VSn4S9Se (P3m1, no. 156), +1.2% isotropic strain within the (0001) plane by DFT-LDA -> net moment 0.1 μB per atom
Fe-Co-Ni compound Fe4CoNi3 (I4/mmm, no. 139), +3% uniaxial deformation along [001] by DFT (PBE) -> density of states within about 0.2 eV of the Fermi level 0.804 states/eV per atom, spin polarisation near the Fermi level -44.07 %, largest spin moment on one atom 2.674 μB
MgSnN2 (P3m1) by DFT (PBE) -> bulk modulus 114 GPa
tantalum niobium nitride TaNb5N6 (P-62m, no. 189), -0.8% isotropic strain within the (0001) plane by CHGNet 0.3.0 (machine-learned potential) -> volume 11 Å³ per atom
delta′-LiAl3 (Pm-3m, no. 221), +4.5% shear, axes [001] and [110] by DFT (PBE) -> lowest optical phonon at the zone centre (negative if imaginary) 199.4 cm⁻¹
barium zirconium titanium oxide Ba2ZrTiO6 (P4mm, no. 99) by PET-OMAD-S (machine-learned potential) -> volume 14 Å³ per atom
lutetium lanthanum telluride LuLaTe6, 2D sheet, under an in-plane biaxial strain of -0.75% by DFT (PBE) -> energy relative to the unstrained cell 1.391 meV/atom, mean in-plane stress, positive in tension -1.401 N/m
GeSi7 (Pmm2, no. 25), 3 GPa by PET-OMat-S (machine-learned potential) -> volume 20 Å³ per atom
sodium lithium zinc sulfide Na3LiZn2S4 (Imm2, no. 44) by DFT-LDA -> mean electron mass 0.22 electron masses
HgZnSTe (P3m1, no. 156) by PET-OMat-S (machine-learned potential) -> bulk modulus 45 GPa
Zr-Co-Bi compound ZrCoBi (F-43m, no. 216), +3% isotropic strain within the (110) plane by GLLB-SC -> hole mass (harmonic mean over directions) 0.353 m_e
molybdenum tungsten oxide MoWO6 (P4mm, no. 99) by DFT (PBE) (remark: doubtful: the gap is so narrow that the bands may be inverted) -> mean electron mass 0.23 electron masses